compound  space group  case  functional  remark  result
single Ru atom on freestanding pristine monolayer 1H-MoTe<sub>2</sub>  -  -  HSE06+rVV10 on r²SCAN+rVV10 geometries  the same calculation in r2SCAN+rVV10 missed its lab check  maximum binding energy over all sites, relative to the free atom (positive = bound) 4.54 eV; energy at the penetration transition state, referenced to the free atom -1.63 eV
isolated system of one neutral barium atom and one neutral lanthanum atom  -  most stable electronic state found, plus sign indicates excess positive charge on the La side  scalar-relativistic r²SCAN  -  dipole moment at a separation of 0.35 Å -0.02 D; dipole moment at a separation of 0.4 Å -0.44 D; dipole moment at a separation of 0.45 Å -0.49 D; dipole moment at a separation of 0.5 Å -0.90 D; dipole moment at a separation of 0.6 Å -0.26 D; dipole moment at a separation of 0.7 Å -0.14 D
amorphous In-Ga-Zn oxide (In:Ga:Zn = 1:1:2)  -  Zn atom (bonded to 4 O and 1 H; to 4 O without the defect; 1.59 Å from the defect) at an O vacancy holding one H (charge +1; as H on metal; the missing O was bonded to 1 In, 1 Ga and 2 Zn; nearest metals Zn at 1.6 Å, In at 2.0 Å, Ga at 2.5 Å, Zn at 3.1 Å and Zn at 3.3 Å)  HSE06 on r²SCAN geometries  such values missed their lab check; a learned potential made the glass; includes a lasting rearrangement of the glass; the sign means little, as η is near 1  C_Q (e²qQ/h) of ⁶⁷Zn 16.8 MHz
Rh-Al compound RhAl  Pm-3m  free-standing 0.63 nm thick (110) film, conduction along [1-10] at 300 K, 3 atomic planes thick  PBEsol on rescaled r²SCAN geometries  not checked against measurements  ballistic Landauer conductance per unit width at μ − E<sub>F</sub> = -0.2 eV 4.63 G₀/nm; ballistic Landauer conductance per unit width at μ − E<sub>F</sub> = -0.1 eV 5.21 G₀/nm; ballistic Landauer conductance per unit width at μ − E<sub>F</sub> = +0.1 eV 6.03 G₀/nm; ballistic Landauer conductance per unit width at μ − E<sub>F</sub> = +0.2 eV 7.07 G₀/nm
amorphous SiO2 with 4.1 OH per nm²  -  C atom (in C9H24HfN3; bonded to 3 H and C; one of 3 alike) of the adsorbed product of the step O-H* + Hf(NEtMe)4 → O-Hf(NEtMe)3* + HNEtMe, coverage 0.69 per nm²  r²SCAN on r²SCAN+rVV10 geometries  one small patch, and a learned potential made the glass; the surface is metastable, as it has a lower form; the product may have lower forms  Bader charge on C in the ground state 0.03 e; net Bader charge of the core-ionized carbon atom, core-hole charge included -1.14 e; extra electrons in the adsorbate's Bader volumes with the core hole relative to the ground state (overestimate of charge transfer) 0.06; highest minus lowest initial-state C 1s core-level shift (CLS) among like atoms 0.30 eV
C-type Dy₂O₃  -  Si at the Dy position, Wyckoff position 24d, coordinated by 6 O at an average distance of 2.28 Å  DD-RSH-CAM  a charge may not be stable; the host's gap may be too wide; this method missed its lab check; 4f levels left out  ε(−2/−3) − E<sub>v</sub> 6.65 eV; E<sub>c</sub> − ε(−2/−3) 0.08 eV
Ni-Al compound Ni<sub>5</sub>Al<sub>3</sub>  Cmmm  antisite Ni on the Al sublattice (Ni<sub>Al</sub>), site symmetry m2m, multiplicity 4, cell with a < b  DFT (r2SCAN)  -  ΔV<sub>rel</sub>, 128-site supercell -2.9 Å3; Bader charge of the Ni antisite atom -0.22 e
initially bare α-Al2O3(0001), after adsorbing 5.1 HBr per nm²  -  removal of one surface atom as AlBr3(g), 1.37 nm² cell  r²SCAN+rVV10  not checked against measurements; an upper bound  removal energy at the easiest site found, with any ligands taken from the surface 6.59 eV
SiFI₃* → SiFI₂* + I* on the Si-terminated NiSi₂(111) surface  -  -  harmonic transition-state theory on rev-vdW-DF2  this method missed its lab check on barriers; the saddle is mainly another motion than the bond's breaking  log10(k<sub>f</sub>/s⁻¹) at 200 °C 10.5; log10(k<sub>f</sub>/s⁻¹) at 300 °C 10.9; log10(k<sub>f</sub>/s⁻¹) at 400 °C 11.1; 300 °C reverse rate constant per site at unit coverages, log10(k/s⁻¹) 0.6; log10 of the reactive sticking probability at 300 °C -1.1
S substituting for Mo at the (211) twin boundary in C11b MoSi2  -  one solute atom per 0.85 nm²  DFT (r2SCAN)  not checked against measurements; the solute relaxes over 1 Å off that site  energy change on moving the solute from a substitutional site in bulk MoSi<sub>2</sub> to the most stable segregation site -2.40 eV
gas-phase abstraction Ru(cymene)(tmm) + H → Ru(cyclo[C(CH(CH2)(CH3))CHCHC(CH3)CHCH])(tmm) + H2  -  cymene: p-cymene, tmm: trimethylenemethane  r²SCAN-D4//ωB97X-D3(BJ)  the same calculation in ωB97M-V missed its lab check on transition metals' reaction enthalpies  reaction enthalpy ΔH<sub>r</sub> (298 K) -26.6 kJ/mol
amorphous InGaZnO4  -  In atom (bonded to 5 O; 2.65 Å from the defect) at interstitial H (charge -1; as a hydroxyl; nearest metals Zn at 2.4 Å, In at 2.6 Å, In at 2.6 Å, Zn at 2.8 Å and In at 3.2 Å)  HSE06 on r²SCAN geometries  such values missed their lab check, which had only other elements; a learned potential made the glass; it may ionize in a larger cell; metals trap two of the electrons, and in HSE06 such forms are almost never as stable as charge +1; includes a lasting rearrangement of the glass  C_Q (e²qQ/h) of ¹¹⁵In -274 MHz
β-Si3N4(0001) with 6.0 OH and 6.0 NH per nm², carrying the product of O-H* + MoCl5 → O-MoCl4* + HCl  -  reaction MoCl4* + H2 → MoHCl3* + HCl, 1.50 nm² slab cell, gas phase at 10 Pa  transition-state theory on optB88-vdW//r²SCAN+rVV10  not checked against measurements; the precursor's own reaction is doubtful; the slab has a lower form  Arrhenius E<sub>a</sub> of the reaction from the adsorbed state at 250 °C 1.04 eV; log k (base 10, k in s⁻¹) for the surface reaction from the adsorbed state at 250 °C -1.5; log10 k<sub>r</sub> (reverse reaction, k<sub>r</sub> in s⁻¹) at 250 °C 8.6; Arrhenius-form activation energy for release of the gaseous product from the surface at 250 °C 0.30 eV; log10 k in s⁻¹ for the product desorption step at 250 °C 12.0; log10 of the reaction probability at 250 °C -13.6
Si in place of one Rh atom 0.8 Å below the Si-terminated MnP-type RhSi(011) surface  -  lattice constants ordered b < a < c  BEEF-vdW on rescaled rev-vdW-DF2 geometries  the same calculation in rev-vdW-DF2 missed its lab check on pure metals; metastable, as a structure with a displaced host atom lies lower  Si_Rh defect formation energy with chemical potentials from solid Si and solid Rh 2.02 eV
gas-phase reaction of CuCl with SiCl<sub>3</sub> to give atomic copper and SiCl<sub>4</sub>  -  -  CCSD(T)//ωB97X-D3(BJ)  the same calculation in ωB97M-V missed its lab check on transition metals' reaction enthalpies  reaction enthalpy ΔH<sub>r</sub> (298 K) -89.2 kJ/mol
Si–O bond cleavage in Si(OH)<sub>2</sub>F-OSi(OH)<sub>3</sub> (a cluster model of SiO<sub>2</sub>) by H<sub>2</sub>SO<sub>4</sub> in aqueous solution  -  3 more waters included explicitly, 1 mol dm⁻³ etchant with its components already associated, proceeds associatively  ωB97M-V/SMD//B3LYP-D4  this method missed its lab check  gas-phase electronic term ΔE‡_gas of the Gibbs energy of activation at 25 °C -60.0 kJ/mol; implicit solvation contribution to the free energy barrier at 25 °C 51.2 kJ/mol; ZPE contribution to ΔG‡ at 25 °C 12.4 kJ/mol; thermal correction to ΔH‡ at 25 °C (ZPE not included) -7.0 kJ/mol; activation entropy term −TΔS‡ at 25 °C 74.5 kJ/mol